First-principles data

PBEsol on r2SCAN+rVV10 geometries gives rutile TiO2 with 2 Sc for Ti and 2 F for O in 8 formula units (lowest arrangement found, stress-free, space group P1, the ideal rutile cell's axes a ≤ b) (remark: not checked against measurements) a mean Born effective charge of Sc along a of 4.09 e, a mean Born effective charge of Sc along b of 4.10 e, a mean Born effective charge of Sc along c of 4.98 e, a mean Born effective charge of Ti along a of 5.60 e, a mean Born effective charge of Ti along b of 5.56 e and a mean Born effective charge of Ti along c of 6.55 e.
PBEsol + SOC + Landauer transport predicts that the N-terminated rock-salt TiN(111) / bcc W(110) junction (listed from the bottom up, matched at 9:10 surface cells, strained by up to 0.9%, close-packed rows parallel) (remark: the same calculation in r2SCAN missed its lab check on sharp joins of pure metals; an idealized interface) has a specific resistance of 1.59 fΩ m², a mean electron reflection probability (incident from the lower TiN) of 71.3 %, a mean electron reflection probability (incident from the upper W) of 49.5 % and a Landauer conductance per area of 0.3795 ×10¹⁵ S/m².
transition-state theory on r2SCAN+rVV10 predicts that the reaction Hf(NMe2)4 → C8H23HfN4* + H* (by C-H scission; Hf(NMe2)4 = tetrakis(dimethylamido)hafnium) at a full inhibitor layer of methoxytrimethylsilane (bound by SiMe3(OMe) → SiC4H11O* + ½ H2; 2.5 per nm²), less one molecule per cell, on bare Ru(0001) (1.57 nm² cell, gas at 10 Pa) (remark: not checked against measurements; a higher saddle may lie on the way; an unconfirmed saddle; no path to this product was searched; the inhibitors move aside, over an unknown barrier; with estimated vibrations) has a log10 of the reverse rate constant in s⁻¹ (250 °C) of 6.1.
HSE06 on r2SCAN geometries predicts that an In atom (bonded to 6 O; 3.20 Å from the defect) at an O vacancy (charge +2; the missing O was bonded to 3 In; nearest metals In at 2.2 Å, In at 2.4 Å, In at 2.6 Å, In at 3.2 Å and Zn at 3.3 Å) in a-InZnO (In:Zn = 2:1) (remark: such values missed their lab check, which had only other elements; a learned potential made the glass) has a quadrupole coupling C_Q of ¹¹⁵In of -147 MHz.
DD-PBE0 on HSE06 geometries predicts that aluminum at the silicon position in zircon-type hafnium silicate (charge 0, spin 1/2, about Cs symmetry, nucleus: Si with 4 O at 1.62 to 1.64 Å, 3.95 Å from the atom with the most spin) (remark: a lower, rearranged state exists; the isotropic part lacks core polarization) has an isotropic ²⁹Si hyperfine coupling a of 1.23 MHz and an axial ²⁹Si hyperfine coupling b (A∥ = a + 2b) of -0.21 MHz.
scalar-relativistic CCSD(T) gives a neutral Y atom interacting with a neutral Ta atom in vacuum (lowest electronic state found, relative to the separate atoms) (remark: not checked against measurements; lacks spin-orbit coupling, which matters here) an interaction energy (1.8 Å apart) of 3.688 eV and an interaction energy (2 Å apart) of -0.012 eV.
r2SCAN on r2SCAN+rVV10 geometries predicts that one NH3 molecule in a-Si:H supercell of composition H12Si108 (hydrogen atomic fraction 10%) (at one cell's bottleneck, in a ring of 17 Si atoms, centred 0.81 Å from the nearest atom of the undisturbed glass, closest contact H to H 1.64 Å) (remark: not checked against measurements; a learned potential made the glass; for the intact gas, which may also react with the glass) has a barrier to permeation (highest point of the easiest path through the glass, relative to the free gas) of 1.30 eV and a barrier to diffusion (highest point of the easiest path through the glass, relative to the lowest site) of 2.27 eV.
RPBE on rescaled r2SCAN geometries gives the N-P pair (interstitial N and P on Cu's site) in Cu (Fm-3m) (108-site supercell, 3.34 Å apart, sharing 3 host neighbours, N beside 6 Cu) (remark: not checked against measurements; may not be converged with the k-mesh) a binding energy (positive if they attract) of -0.008 eV.
HSE06 on r2SCAN geometries gives an O atom (neighbours Zn at 1.97 Å (which has 4 O), In at 2.13 Å (5 O), In at 2.25 Å (6 O), In at 2.49 Å (4 O); 2.1 Å from the defect) at an O vacancy (charge +1; the missing O was bonded to 2 In and 1 Ga; nearest metals In at 1.7 Å, Ga at 1.8 Å, In at 2.5 Å, Ga at 2.9 Å and Zn at 3.0 Å) in amorphous multicomponent oxide with In, Ga and Zn cations in a mole ratio of 2:3:1 (remark: a learned potential made the glass; this form is never the stable one in HSE06) a net s spin on the atom (in its PAW sphere) of 0.010 electrons and a net p spin on the atom (in its PAW sphere) of 0.067 electrons.
transition-state theory on rev-vdW-DF2//r2SCAN+rVV10 predicts that HfCl4 adsorbed on a full inhibitor layer of ethanol (bound by EtOH + OH* → C2H5O* + H2O; 4.7 per nm²), less one molecule per cell, on OH-terminated amorphous Ta2O5 (4.7 OH nm⁻²) (1.27 nm² cell) (remark: not checked against measurements; one patch of a glass that a learned potential made; the slab has a lower form; with estimated vibrations) has a Arrhenius activation energy of molecular desorption (250 °C) of 1.02 eV, a log10 of the rate constant of molecular desorption in s⁻¹ (150 °C) of 5.3, a log10 of the rate constant of molecular desorption in s⁻¹ (250 °C) of 7.6 and a log10 of the rate constant of molecular desorption in s⁻¹ (350 °C) of 9.2.
rev-vdW-DF2 gives CH3CH2CH2CH3 adsorbed on Rh(111) (remark: this method missed its lab check) an adsorption energy (negative if bound) of -0.56 eV and a formation energy (against CH4(g) and H2(g)) of 1.39 eV.
transition-state theory on optB88-vdW//r2SCAN+rVV10 (no better than guessing on published processes) gives the initial uptake of SiH2I2 after the inhibitor (dimethylamino)trimethylsilane (100 Pa; a full layer wherever it stays) on bare W(110) versus amorphous Si3N4 with surface densities of 4.3 nm⁻² NH2 and 4.3 nm⁻² NH (precursor at 10 Pa) (remark: r2SCAN+rVV10 missed its lab check on sticking probabilities; first steps on ideal surfaces, not a film's selectivity; one patch of a glass that a learned potential made; the limits are for a further step that takes 1 s or no time; the slab has a lower form; this approach missed its lab check on selectivity; uptake on W(110) is rough) a lower limit of log10 of the uptake rate on W(110) over that on Si3N4 (250 °C) of -7.2, a lower limit of log10 of the uptake rate on W(110) over that on Si3N4 (400 °C) of -5.4, a upper limit of log10 of the uptake rate on W(110) over that on Si3N4 (250 °C) of -6.1 and a upper limit of log10 of the uptake rate on W(110) over that on Si3N4 (400 °C) of -4.4.
rev-vdW-DF2 gives Ti(NH3)I2* dissociation to Ti(NH3)I* + I* on the TiN(100) surface exposing both N and Ti a Ti-I distance in the transition state (breaking bond) of 3.94 Å, a magnitude of the transition state's imaginary frequency (rigid slab) of 35 cm-1, a net Bader charge on the adsorbate in the transition state of -0.09 e and a zero-point correction to the forward barrier of -0.02 eV.
ωB97M-V/SMD//B3LYP-D4 predicts that the second transition state in the aqueous cleavage of the Si-Si bond of Si(OH)3-SiH3 (a cluster model of silicon) by OH⁻ (3 further explicit waters, etchant at 1 mol/L, associative path; at this point: Si-Si breaks) has a Si-Si Wiberg bond order (bond to the leaving group) of 0.39, an intrinsic atomic orbital charge on the central Si of 1.78 e and an intrinsic atomic orbital charge on the leaving Si of -0.17 e.
r2SCAN+rVV10 predicts that a top Al atom (originally bonded to 4 F and 2 O) carrying 3 Br (the surface has 3 F fewer) on AlOF in amorphous form (in a rebuilt form of the surface, 1.39 nm² cell) (remark: a state may be metastable; one site of one small amorphous model) has a Bader charge of the Al atom of 2.53 e, a total Bader charge of the ligands of -2.36 e, an outward displacement of the Al atom of -0.12 Å, a length of the Al atom's shortest bond to the surface of 1.82 Å and a number of the Al atom's remaining bonds to the surface of 3.
PBE0-D3(BJ)/SMD//B3LYP-D4 gives the aqueous oxidation of the Si-Si bond of SiH2(OH)-Si(OH)3 (a cluster model of silicon) by HO2⁻ (3 further explicit waters, etchant at 1 mol/L, multistep oxidation) (remark: this method missed its lab check) a Gibbs energy of the reactant complex relative to the separated reactants (25 °C) of -24.5 kJ/mol, a Gibbs energy of the first transition state relative to the separated reactants (Si-O forms and H transfer, 25 °C) of 0.3 kJ/mol, a Gibbs energy of the intermediate relative to the separated reactants (adduct, 25 °C) of -13.1 kJ/mol, a Gibbs energy of the second transition state relative to the separated reactants (Si-O forms, Si-Si breaks, O-O breaks and H transfer, 25 °C) of 11.5 kJ/mol and a Gibbs energy of the product complex relative to the separated reactants (25 °C) of -582.2 kJ/mol.
PBE0-D3(BJ)//ωB97X-D3(BJ) gives the gas-phase oxygen atom transfer reaction MoCl4 + N2O → MoOCl4 + N2 (remark: the same calculation in ωB97M-V missed its lab check on activation energies) an activation enthalpy at 298 K (from separated reactants, triplet path) of 138.5 kJ/mol.
harmonic transition-state theory on RPBE//rev-vdW-DF2 gives AlI2* ⟶ AlI* + I* at the Al-terminated (110) facet of γ-phase TiAl a log10 of the forward rate constant in s⁻¹ (200 °C) of 9.9, a log10 of the forward rate constant in s⁻¹ (300 °C) of 10.3, a log10 of the forward rate constant in s⁻¹ (400 °C) of 10.6 and a log10 of the backward rate constant in s⁻¹ (300 °C, per site at unit coverages) of 11.2.
rev-vdW-DF2 on r2SCAN+rVV10 geometries predicts that one hafnium atom on an unsupported 1T-phase PtSe2 monolayer with one selenium vacancy on the upper side (remark: not checked against measurements; may not be converged; from below, a trap on the path costs more to leave) has a barrier to pass through the sheet from where it lands (from above) of 3.16 eV and a barrier to pass through the sheet from where it lands (from below) of 0.17 eV.
LAK with a full core hole on r2SCAN geometries gives an O atom (neighbours Zn at 1.86 Å (which has 3 O), Zn at 1.93 Å (4 O), In at 2.05 Å (5 O)) in low-density amorphous InGaZnO4 (4.75 g/cm³) (defect-free, quenched sample 1, 1 eV broadening, energy scale calibrated to ZnO's measured peak) (remark: such values missed their lab check; a learned potential made the glass) an onset of the O K-edge absorption (where the cross-section reaches 0.25 Mb) of 531.41 eV, a centroid of the O K-edge absorption (over 528 to 548 eV) of 538.30 eV, a peak energy of the O K-edge absorption (1st of 3 peaks) of 533.2 eV, a peak energy of the O K-edge absorption (2nd of 3 peaks) of 536.0 eV and a peak energy of the O K-edge absorption (3rd of 3 peaks) of 542.2 eV.
r2SCAN+rVV10 gives wz-AlN with a cation-site Sc concentration of 50% ((0001) film at +1% biaxial strain, one quasi-random Al24Sc24N48 cell, uniform polarization reversal through the layered hexagonal structure) a volume per cation site (at the transition state) of 22.37 Å³, a c/a ratio (at the transition state) of 1.293 and a calculated band gap (at the transition state) of 1.31 eV.
scalar-relativistic r2SCAN predicts that a neutral S atom interacting with a neutral Te atom in vacuum (lowest electronic state found) has an energy of the next electron configuration found above the lowest (0.25 Å apart) of 0.95 eV, an energy of the next electron configuration found above the lowest (0.3 Å apart) of 0.19 eV, an energy of the next electron configuration found above the lowest (0.35 Å apart) of 0.29 eV, an energy of the next electron configuration found above the lowest (0.45 Å apart) of 0.01 eV, an energy of the next electron configuration found above the lowest (0.6 Å apart) of 0.02 eV and an energy of the next electron configuration found above the lowest (0.7 Å apart) of 0.41 eV.
rev-vdW-DF2 gives MoO3 adsorbed on Mo(321) a shortest bond from adsorbate Mo to surface Mo of 2.66 Å, a shortest bond from adsorbate O to surface Mo of 1.99 Å and a longest Mo-O bond length within the adsorbate of 1.97 Å.
PBE0-D3(BJ)/SMD//B3LYP-D4 predicts that the aqueous cleavage of the Si-N bond of Si(NH2)2(OH)-NHSiH3 (a cluster model of silicon nitride) by water (helped by acetic acid) (3 further explicit waters, etchant at 1 mol/L, associative path) (remark: this method missed its lab check; in ωB97M-V/SMD it lies below a neighboring minimum, so is no barrier from that side) has a Gibbs energy of the second transition state relative to the separated reactants (H transfer, 25 °C) of -0.2 kJ/mol and a Gibbs energy of the fifth transition state relative to the separated reactants (H transfer, 25 °C) of -16.2 kJ/mol.
r2SCAN+rVV10 gives COS adsorbed on silicon (100)-(2×1) terminated with one H per dimer atom (coverage 0.85 per nm², reacted: its S on 1 Si, its C on 1 Si, inserted into a surface bond, and in the surface 1 Si-Si bond opened) (remark: not checked against measurements; other products may be lower) a reactive adsorption energy from the gas (negative if exothermic) of -0.33 eV.
rev-vdW-DF2 predicts that Al(N(CH3)2)2(CH3) adsorbed on Al-terminated Al3Ti(110) (remark: this method missed its lab check) has an adsorption energy (negative if bound) of -2.61 eV and a formation energy (against Al(s), CH4(g), NH3(g) and H2(g)) of 1.29 eV.
scalar-relativistic LDA predicts that a neutral Be atom interacting with a neutral Sb atom in vacuum (lowest electronic state found, relative to the separate atoms) (remark: not checked against measurements) has an interaction energy (0.125 Å apart) of 9316.3 eV, an interaction energy (0.15 Å apart) of 6797.6 eV, an interaction energy (0.2 Å apart) of 4025.2 eV, an interaction energy (0.25 Å apart) of 2548.2 eV, an interaction energy (0.3 Å apart) of 1681.0 eV and an interaction energy (0.35 Å apart) of 1156.1 eV.
TASK gives interstitial H near the interface of amorphous ZrO2 on amorphous Al2O3 (3.3 Å into the amorphous ZrO2 from interface 1, bonded to 1 O at charge +1, bonded to 2 Zr at charge -1) (remark: one site in one model; shallow levels aren't counted) a stable charge with the Fermi level at the VBM of amorphous ZrO2 of 1 e and a stable charge with the Fermi level at the CBM of amorphous ZrO2 of -1 e.
HSE predicts that a regular Si-O bond near the interface of nitrided SiO2 on 4H-SiC(11-20) (0.7 Å into the amorphous SiO2 from interface 1, total charge 0, reaction: Si-O + HF → Si-F + H-O) (remark: one path at one site in one model; an end point may not be fully relaxed; not checked against measurements) has a forward barrier of 1.11 eV.
optB88-vdW//rev-vdW-DF2 predicts that SiH adlayer on Si-terminated Mo3Si(110) (1.35 nm² cell) (remark: not checked against measurements; at best metastable in rev-vdW-DF2) has a mean formation energy per adsorbate (14.8 per nm², against SiH4(g) and H2(g)) of 0.00 eV.
rev-vdW-DF2 gives the band of the Mo-N stretch of N bonded to Mo and Si (mixed with the twist of NH2 bonded to two Si; Si-N stretch of N bonded to Mo and Si; one mode per cell) at the reacting site before the step N-MoF5* + N2H4 → N-MoF4(NHNH2)* + HF (earlier: MoF6 binds at N-H and loses F as HF; one surface proton had also moved) on β-Si3N4(0001) covered with NH2 (6.0 nm⁻²) and NH (6.0 nm⁻²) (1.5 nm² cell) (remark: such values missed their lab check in r2SCAN+rVV10) a harmonic wavenumber of 1068 cm-1.
r2SCAN+rVV10 gives the reaction Zr(acac)3* + F* + Hacac(g) → Zr(acac)4* + HF(g) at a top Zr atom (originally bonded to already come out onto the surface, 6.4 Å from its site, and has 6 F) on fluorinated (-111)-oriented slab of monoclinic ZrO2 with 18.0 × 10¹⁴ fluorine atoms per cm² (in a rebuilt form of the surface, 1.33 nm² cell) (remark: not checked against measurements; a state may be metastable; crowded by its periodic images; includes a rearrangement of the surface; the surface has many rebuilt forms, and lower ones may exist; the surface is metastable, as it has a lower form) a reaction energy of the ligand's uptake of 0.76 eV.